| Formula | Space group | System | Method | Remark | Result |
|---|---|---|---|---|---|
| half-Heusler CoTiSb | F$\bar{4}$3m | V$_{\mathrm{Co}}$, in the growth regime where the defect forms most readily | r²SCAN with HSE06 band edges | - | defect formation energy ΔH$_D$,q (q = +3, E$_F$ = E$_V$) 0.57 eV; defect formation energy ΔH$_D$,q (q = +2, E$_F$ = E$_V$) 0.32 eV; defect formation energy ΔH$_D$,q (q = +1, E$_F$ = E$_V$) 0.12 eV; defect formation energy ΔH$_D$,q (q = -1, E$_F$ = E$_V$) 2.44 eV |
| AlGaO$_3$ | R32 | O$_{\mathrm{i}}$, in the growth regime where the defect forms most readily | r²SCAN with HSE06 band edges | further charges may be stable | defect formation energy ΔH$_D$,q (q = +1, E$_F$ = E$_V$) 3.03 eV; defect formation energy ΔH$_D$,q (q = 0, E$_F$ = E$_V$) 4.48 eV; defect formation energy ΔH$_D$,q (q = -1, E$_F$ = E$_V$) 8.80 eV; defect formation energy ΔH$_D$,q (q = -2, E$_F$ = E$_V$) 12.23 eV |
| ZnMg$_2$Se$_2$S | Cmc2$_1$ | Ni$_{\mathrm{Mg}}$, in the growth regime where the defect forms most readily | r²SCAN with HSE06 band edges | - | defect formation energy ΔH$_D$,q (q = +2, E$_F$ = E$_V$) 0.92 eV; defect formation energy ΔH$_D$,q (q = +1, E$_F$ = E$_V$) 0.09 eV; defect formation energy ΔH$_D$,q (q = 0, E$_F$ = E$_V$) 0.65 eV; defect formation energy ΔH$_D$,q (q = -1, E$_F$ = E$_V$) 3.19 eV; defect formation energy ΔH$_D$,q (q = -2, E$_F$ = E$_V$) 7.44 eV |
| K4ZnAs2 | R-3m | K on Zn's site, in the growth that favours it most | r²SCAN+rVV10 with HSE06 band edges | - | defect formation energy ΔH$_D$,q (q = +3, E$_F$ = E$_V$) -0.19 eV; defect formation energy ΔH$_D$,q (q = +2, E$_F$ = E$_V$) -0.57 eV; defect formation energy ΔH$_D$,q (q = +1, E$_F$ = E$_V$) -0.12 eV; defect formation energy ΔH$_D$,q (q = 0, E$_F$ = E$_V$) 0.97 eV; defect formation energy ΔH$_D$,q (q = -1, E$_F$ = E$_V$) 2.42 eV |
| Mg$_2$GeSe$_4$ | Pnma | V$_{\mathrm{Ge}}$, in the growth regime where the defect forms most readily | r²SCAN with HSE06 band edges | further charges may be stable | defect formation energy ΔH$_D$,q (q = -4, E$_F$ = E$_V$) 10.34 eV |
| rock-salt PbSe | - | Se$_{\mathrm{Pb}}$, in the growth regime where the defect forms most readily | r²SCAN+rVV10 with HSE06 band edges | further charges may be stable | defect formation energy ΔH$_D$,q (q = +2, E$_F$ = E$_V$) 1.14 eV; defect formation energy ΔH$_D$,q (q = +1, E$_F$ = E$_V$) 1.15 eV; defect formation energy ΔH$_D$,q (q = 0, E$_F$ = E$_V$) 1.11 eV; defect formation energy ΔH$_D$,q (q = -2, E$_F$ = E$_V$) 1.34 eV |
| Sn$_3$CdCs$_2$Se$_8$ | P2$_1$2$_1$2$_1$ | Co$_{\mathrm{Sn}}$, lattice site 4a (0.23 0.43 0.98), growth environment most favourable for its incorporation | r²SCAN+rVV10 with HSE06 band edges | - | defect formation energy ΔH$_D$,q (q = +1, E$_F$ = E$_V$) 1.21 eV; defect formation energy ΔH$_D$,q (q = 0, E$_F$ = E$_V$) 1.65 eV; defect formation energy ΔH$_D$,q (q = -1, E$_F$ = E$_V$) 2.52 eV; defect formation energy ΔH$_D$,q (q = -2, E$_F$ = E$_V$) 4.20 eV |
| ordered AgAlTe$_{0.5}$S$_{1.5}$ | C2 | N$_{\mathrm{S}}$, 2b position, fractional coordinates 0, 0.74, 0.5, optimal growth conditions for forming the defect | r²SCAN with HSE06 band edges | - | defect formation energy ΔH$_D$,q (q = 0, E$_F$ = E$_V$) 3.22 eV; defect formation energy ΔH$_D$,q (q = -1, E$_F$ = E$_V$) 3.44 eV |